Computed values

compound  symmetry  system  functional  remark  log10 of the vacancies per host atom needed to trap half of the Cl (100 °C)  log10 of the vacancies per host atom needed to trap half of the Cl (400 °C)  log10 of the vacancies per host atom needed to trap half of the Cl (800 °C)
Ti2N  P42/mnm  Cl trapped at a vacancy of N  DFT (r2SCAN)  not checked against measurements; the lowest interstitial has a host atom off its site, which may take a high barrier to reach; in the undisturbed crystal it would dissolve less, bind to vacancies more strongly and perhaps move faster  -25.4  -13.9  -8.5
WC  P-6m2  Cl bound to the C vacancy  DFT (r2SCAN)  not checked against measurements; the small cell strains the interstitial, raising its energy  -105.4  -58.2  -36.2
V  Im-3m  Cl trapped at a vacancy  r2SCAN+rVV10 on rescaled r2SCAN geometries  not checked against measurements; run without spin, though r2SCAN would give the crystal moments  -35.2  -20.2  -13.2